Calculated properties

formula  system  method  remark  result
amorphous multicomponent oxide with In, Ga and Zn cations in a mole ratio of 1:3:2  Zn atom (with a share of the trapped electrons; neighbours O at 1.94 and 1.98 Å; nearest metal Ga at 2.43 Å; 1.22 Å from the defect) at an O vacancy with one H 3.9 Å away (charge -1; as H on metal; the missing O was bonded to 2 Ga and 1 Zn; the metals nearest to the vacant site are Zn at 1.2 Å, Ga at 1.8 Å, Ga at 2.2 Å, Zn at 3.1 Å and Zn at 3.6 Å)  r2SCAN ΔSCF  not checked against measurements; a learned potential made the glass; metals trap two of the electrons, and in HSE06 such forms are almost never as stable as charge +1; includes a lasting rearrangement of the glass; without the cell's charged background, about 0.2 eV higher per unit of positive charge  Zn 2p XPS binding energy shift vs. the mean over Zn atoms in the defect-free film 0.38 eV
indium zinc oxide (amorphous, 1 In per 5 Zn)  Zn atom (neighbours O at 1.89, 1.91 and 1.94 Å; nearest metal Zn at 2.71 Å; 1.85 Å from the defect) at an O vacancy (charge +2; the missing O was bonded to 4 Zn; nearest metals Zn at 1.9 Å, Zn at 1.9 Å, Zn at 2.1 Å, Zn at 2.3 Å and Zn at 3.4 Å)  LAK ΔSCF on r2SCAN geometries  not checked against measurements; a learned potential made the glass; includes a lasting rearrangement of the glass; without the cell's charged background, about 0.2 eV higher per unit of positive charge  Zn 2p XPS binding energy shift vs. the mean over Zn atoms in the defect-free film 0.82 eV
amorphous multicomponent oxide with In, Ga and Zn cations in a mole ratio of 3:2:1  nearest metal to an H on metal at an O vacancy holding one H (charge -1; with two electrons trapped on metals)  r2SCAN ΔSCF  not checked against measurements; a learned potential made the glass; without the cell's charged background, about 0.2 eV higher per unit of positive charge; most sites may ionize in a larger cell; some sites include a lasting rearrangement of the glass; most sites are probably less stable than at charge +1  shift in Zn 2p core-electron binding energy (ΔCEBE) from the Zn average of the film without defects, maximum of 4 zinc sites 0.44 eV
amorphous multicomponent oxide with In, Ga and Zn cations in a mole ratio of 5:1:6  Zn atom (neighbours O at 1.97, 2.01 and 2.01 Å; H at 1.66 Å; nearest metal Zn at 2.85 Å; 1.66 Å from the defect) at an O vacancy holding two H (charge 0; as two H on metals; the missing O was bonded to 4 Zn; nearest metals Zn at 1.9 Å, Zn at 1.9 Å, Zn at 1.9 Å, Zn at 2.2 Å and Ga at 3.5 Å)  r2SCAN ΔSCF  not checked against measurements; a learned potential made the glass  Zn 2p XPS binding energy shift vs. the mean over Zn atoms in the defect-free film 0.37 eV
amorphous In-Zn oxide (In:Zn = 1:3)  Zn atom (with a share of the trapped electrons; neighbours O at 1.95, 2.02 and 2.12 Å; nearest metal Zn at 2.48 Å; 1.62 Å from the defect) at an O vacancy (charge 0; the missing O was bonded to 4 Zn; nearest metals Zn at 1.6 Å, Zn at 1.8 Å, Zn at 1.9 Å, Zn at 2.1 Å and Zn at 3.5 Å)  HSE06 ΔSCF on r2SCAN geometries  not checked against measurements; a learned potential made the glass  Zn 2p XPS binding energy shift vs. the mean over Zn atoms in the defect-free film 0.15 eV
amorphous In-Zn oxide (In:Zn = 5:1)  nearest metal to an H on metal at an O vacancy holding one H (charge +1)  LAK ΔSCF on r2SCAN geometries  not checked against measurements; a learned potential made the glass; without the cell's charged background, about 0.2 eV higher per unit of positive charge; some sites include a lasting rearrangement of the glass  ΔE_B(Zn 2p) relative to the Zn average in the defect-free film (minimum of 7 Zn sites) 0.31 eV; shift in Zn 2p core-electron binding energy (ΔCEBE) from the Zn average of the film without defects, maximum of 7 zinc sites 0.55 eV
indium zinc oxide (amorphous, 1 In per 2 Zn)  Zn atom (neighbours O at 1.99, 2.00 and 2.01 Å; H at 1.61 Å; nearest metal Zn at 3.05 Å; 1.61 Å from the defect) at interstitial H (charge -1; as H on metal; nearest metals Zn at 1.6 Å, Zn at 1.8 Å, Zn at 2.5 Å, In at 2.9 Å and Zn at 3.3 Å)  r2SCAN ΔSCF  not checked against measurements; a learned potential made the glass; usually not the lowest form at this charge; without the cell's charged background, about 0.2 eV higher per unit of positive charge  Zn 2p XPS binding energy shift vs. the mean over Zn atoms in the defect-free film 0.00 eV
amorphous In-Ga-Zn oxide (In:Ga:Zn = 3:1:1)  Zn atom (with a share of the trapped electrons; neighbours O at 2.07, 2.14, 2.19 and 2.27 Å; nearest metal Zn at 2.73 Å; 1.46 Å from the defect) at an O vacancy (charge 0; the missing O was bonded to 2 In and 2 Zn; nearest metals Zn at 1.4 Å, Zn at 1.5 Å, In at 2.4 Å, In at 2.6 Å and Zn at 3.6 Å)  r2SCAN ΔSCF  not checked against measurements; a learned potential made the glass  Zn 2p XPS binding energy shift vs. the mean over Zn atoms in the defect-free film 0.41 eV
amorphous multicomponent oxide with In, Ga and Zn cations in a mole ratio of 2:1:1  Zn atom (neighbours O at 1.96, 2.02, 2.03 and 2.29 Å; H at 1.84 Å; nearest metal Ga at 2.88 Å; 1.77 Å from the defect) at an O vacancy holding one H (charge +1; as H on metal; the missing O was bonded to 1 In, 2 Ga and 1 Zn; nearest metals Ga at 1.8 Å, Zn at 1.8 Å, In at 2.2 Å, Ga at 2.9 Å and In at 3.7 Å)  LAK ΔSCF on r2SCAN geometries  not checked against measurements; a learned potential made the glass; without the cell's charged background, about 0.2 eV higher per unit of positive charge  Zn 2p XPS binding energy shift vs. the mean over Zn atoms in the defect-free film 0.42 eV
amorphous In-Ga-Zn oxide (In:Ga:Zn = 2:1:3)  Zn atom (neighbours O at 1.88, 1.92, 2.10 and 2.11 Å; nearest metal Zn at 2.76 Å; 2.46 Å from the defect) at interstitial H (charge +1; as a hydroxyl; nearest metals Zn at 2.4 Å, Zn at 2.5 Å, Zn at 2.6 Å, Ga at 2.9 Å and Zn at 3.2 Å)  LAK ΔSCF on r2SCAN geometries  not checked against measurements; a learned potential made the glass; includes a lasting rearrangement of the glass; without the cell's charged background, about 0.2 eV higher per unit of positive charge  Zn 2p XPS binding energy shift vs. the mean over Zn atoms in the defect-free film -0.04 eV
amorphous In-Ga-Zn oxide (In:Ga:Zn = 2:3:1)  Zn atom (neighbours O at 2.02, 2.06, 2.08 and 2.18 Å; H at 1.69 Å; nearest metal In at 3.21 Å; 1.69 Å from the defect) at an O vacancy holding one H (charge -1; as H on metal; the missing O was bonded to 1 In, 1 Ga and 1 Zn; nearest metals In at 1.8 Å, Zn at 2.1 Å, Ga at 2.3 Å, In at 3.2 Å and In at 3.3 Å)  LAK ΔSCF on r2SCAN geometries  not checked against measurements; a learned potential made the glass; it may ionize in a larger cell; metals trap two of the electrons, and in HSE06 such forms are almost never as stable as charge +1; includes a lasting rearrangement of the glass; without the cell's charged background, about 0.2 eV higher per unit of positive charge  Zn 2p XPS binding energy shift vs. the mean over Zn atoms in the defect-free film -0.50 eV
gallium zinc oxide (amorphous, 1 Ga per 2 Zn)  Zn atom (neighbours O at 1.89, 1.89, 2.13 and 2.14 Å; nearest metal Zn at 2.73 Å; 3.43 Å from the defect) at an O vacancy (charge +2; the missing O was bonded to 3 Zn; nearest metals Zn at 1.8 Å, Zn at 1.9 Å, Ga at 3.0 Å, Ga at 3.1 Å and Ga at 3.2 Å)  HSE06 ΔSCF on r2SCAN geometries  not checked against measurements; a learned potential made the glass; includes a lasting rearrangement of the glass; without the cell's charged background, about 0.2 eV higher per unit of positive charge  Zn 2p XPS binding energy shift vs. the mean over Zn atoms in the defect-free film 0.31 eV
amorphous In-Zn oxide (In:Zn = 1:1)  Zn atom (with a share of the trapped electrons; neighbours O at 1.97, 1.97 and 2.03 Å; nearest metal Zn at 2.77 Å; 1.75 Å from the defect) at an O vacancy with one H 2.3 Å away (charge -1; as H on metal; the missing O was bonded to 1 In and 3 Zn; the metals nearest to the vacant site are In at 1.5 Å, Zn at 1.7 Å, Zn at 1.9 Å, Zn at 2.4 Å and Zn at 3.4 Å)  HSE06 ΔSCF on r2SCAN geometries  not checked against measurements; a learned potential made the glass; it may ionize in a larger cell; metals trap two of the electrons, and in HSE06 such forms are almost never as stable as charge +1; without the cell's charged background, about 0.2 eV higher per unit of positive charge  Zn 2p XPS binding energy shift vs. the mean over Zn atoms in the defect-free film -0.10 eV
amorphous In-Ga-Zn oxide (In:Ga:Zn = 1:1:4)  Zn atom (with a share of the trapped electrons; neighbours O at 1.94 and 2.06 Å; nearest metal Zn at 2.50 Å; 1.07 Å from the defect) at an O vacancy with one H 2.9 Å away (charge -1; as H on metal; the missing O was bonded to 4 Zn; the metals nearest to the vacant site are Zn at 1.1 Å, Zn at 1.6 Å, Zn at 2.2 Å, Zn at 3.2 Å and Zn at 3.3 Å)  HSE06 ΔSCF on r2SCAN geometries  not checked against measurements; a learned potential made the glass; metals trap two of the electrons, and in HSE06 such forms are almost never as stable as charge +1; includes a lasting rearrangement of the glass; without the cell's charged background, about 0.2 eV higher per unit of positive charge  Zn 2p XPS binding energy shift vs. the mean over Zn atoms in the defect-free film 0.33 eV
amorphous InGaZnO4 with a low mass density of 4.75 g cm⁻³  metal atom (of those within 4 Å) whose 1s level changes most at an O vacancy (charge +2)  r2SCAN ΔSCF  not checked against measurements; a learned potential made the glass; without the cell's charged background, about 0.2 eV higher per unit of positive charge; some sites include a lasting rearrangement of the glass  mean shift in Zn 2p core-electron binding energy (ΔCEBE) across the 10 sites whose first coordination shell is 3 O, measured from the Zn average in the defect-free film 0.81 eV; mean shift in Zn 2p core-electron binding energy (ΔCEBE) across the 4 sites whose first coordination shell is 4 O, measured from the Zn average in the defect-free film 0.08 eV
gallium zinc oxide (amorphous, 1 Ga per 5 Zn)  Zn atom (with a share of the trapped electrons; neighbours O at 1.91, 1.97 and 2.25 Å; nearest metal Zn at 2.49 Å; 4.9 Å from the defect) at interstitial H (charge -1; as a hydroxyl; nearest metals Zn at 2.5 Å, Zn at 2.5 Å, Zn at 2.8 Å, Zn at 2.9 Å and Ga at 3.0 Å)  r2SCAN ΔSCF  not checked against measurements; a learned potential made the glass; metals trap two of the electrons, and in HSE06 such forms are almost never as stable as charge +1; includes a lasting rearrangement of the glass; without the cell's charged background, about 0.2 eV higher per unit of positive charge  Zn 2p XPS binding energy shift vs. the mean over Zn atoms in the defect-free film 0.24 eV
amorphous multicomponent oxide with In, Ga and Zn cations in a mole ratio of 1:4:1  Zn atom (neighbours O at 1.91, 1.97, 2.02 and 2.13 Å; nearest metal In at 3.09 Å; 1.99 Å from the defect) at an O vacancy (charge +2; the missing O was bonded to 2 Ga and 1 Zn; nearest metals Zn at 2.0 Å, Ga at 2.4 Å, Ga at 3.0 Å, Zn at 3.5 Å and In at 3.6 Å)  HSE06 ΔSCF on r2SCAN geometries  not checked against measurements; a learned potential made the glass; without the cell's charged background, about 0.2 eV higher per unit of positive charge  Zn 2p XPS binding energy shift vs. the mean over Zn atoms in the defect-free film 0.53 eV
gallium zinc oxide (amorphous, 1 Ga per 1 Zn)  Zn atom (with a share of the trapped electrons; neighbours O at 1.93, 2.10 and 2.25 Å; nearest metal Ga at 2.35 Å; 5.42 Å from the defect) at interstitial H (charge -1; as a hydroxyl; nearest metals Zn at 2.5 Å, Ga at 2.6 Å, Ga at 2.6 Å, Zn at 2.7 Å and Zn at 2.9 Å)  HSE06 ΔSCF on r2SCAN geometries  not checked against measurements; a learned potential made the glass; metals trap two of the electrons; without the cell's charged background, about 0.2 eV higher per unit of positive charge  Zn 2p XPS binding energy shift vs. the mean over Zn atoms in the defect-free film -0.04 eV
amorphous InGaZnO4 with an amorphous SiO2 overlayer  Zn atom (bonded to 4 O at 1.93 to 2.18 Å; 5.1 Å from the defect's centre; 2.1 Å into the amorphous SiO2 from the interface) at an O vacancy with added H (charge +3; 3.0 Å into the amorphous InGaZnO4 from the interface) in a stack  HSE06 ΔSCF  atoms' shifts narrowly missed their lab check; one small model of the interface; includes a wider rearrangement of the stack; an unsure alignment; atoms move off their sites; the passivant doesn't stay bonded at the defect; includes this model's interface dipole  Zn 2p core-electron binding energy shift (ΔCEBE), zeroed at the interior average of the amorphous InGaZnO4 film without the defect 2.62 eV
amorphous multicomponent oxide with In, Ga and Zn cations in a mole ratio of 5:1:3  Zn atom (neighbours O at 1.90, 1.97, 1.98 and 2.00 Å; nearest metal Zn at 2.68 Å), defect-free, quenched sample 6  LAK ΔSCF on r2SCAN geometries  not checked against measurements; a learned potential made the glass  Zn 2p XPS binding energy shift vs. the mean over Zn atoms in the defect-free film -0.03 eV
amorphous In-Ga-Zn oxide (In:Ga:Zn = 3:1:2)  Zn atom (neighbours O at 1.91, 1.98 and 2.00 Å; H at 1.67 Å; nearest metal Zn at 2.86 Å; 1.67 Å from the defect) at an O vacancy holding one H (charge -1; as H on metal; the missing O was bonded to 1 In and 2 Zn; nearest metals Zn at 1.8 Å, In at 1.9 Å, Zn at 1.9 Å, In at 3.1 Å and Ga at 3.5 Å)  HSE06 ΔSCF on r2SCAN geometries  not checked against measurements; a learned potential made the glass; it may ionize in a larger cell; metals trap two of the electrons, and in HSE06 such forms are almost never as stable as charge +1; without the cell's charged background, about 0.2 eV higher per unit of positive charge  Zn 2p XPS binding energy shift vs. the mean over Zn atoms in the defect-free film -0.05 eV
amorphous multicomponent oxide with In, Ga and Zn cations in a mole ratio of 1:3:6  Zn atom (neighbours O at 1.96, 1.98 and 2.05 Å; H at 1.58 Å; nearest metal Zn at 2.87 Å; 1.58 Å from the defect) at interstitial H (charge -1; as H on metal; nearest metals Zn at 1.6 Å, In at 2.2 Å, Zn at 2.6 Å, Ga at 2.7 Å and Ga at 3.1 Å)  HSE06 ΔSCF on r2SCAN geometries  not checked against measurements; a learned potential made the glass; usually not the lowest form at this charge; includes a lasting rearrangement of the glass; without the cell's charged background, about 0.2 eV higher per unit of positive charge  Zn 2p XPS binding energy shift vs. the mean over Zn atoms in the defect-free film 0.00 eV
gallium zinc oxide (amorphous, 2 Ga per 1 Zn)  Zn atom (neighbours O at 1.98, 2.00 and 2.01 Å; H at 1.63 Å; nearest metal Ga at 2.77 Å; 1.63 Å from the defect) at interstitial H (charge -1; as H on metal; nearest metals Zn at 1.6 Å, Ga at 1.8 Å, Ga at 2.9 Å, Zn at 3.1 Å and Zn at 3.2 Å)  r2SCAN ΔSCF  not checked against measurements; a learned potential made the glass; usually not the lowest form at this charge; without the cell's charged background, about 0.2 eV higher per unit of positive charge  Zn 2p XPS binding energy shift vs. the mean over Zn atoms in the defect-free film -0.11 eV
GaP (gallium phosphide)  Zn replacing Ga next to a P monovacancy (Zn_Ga–V_P), charge +2, atom: Zn with 3 P at 2.29 Å, part of the defect  r2SCAN ΔSCF  such values missed their lab check, which had only other elements; one k-point can split like atoms by about 0.3 eV  Zn 2p XPS chemical shift vs. Zn on the Ga site (q = -1) 1.45 eV; Zn 2p initial-state CLS vs. Zn_Ga (q = -1) 1.28 eV; final-state contribution to the Zn 2p core-level shift relative to Zn on the Ga site in charge state -1 0.17 eV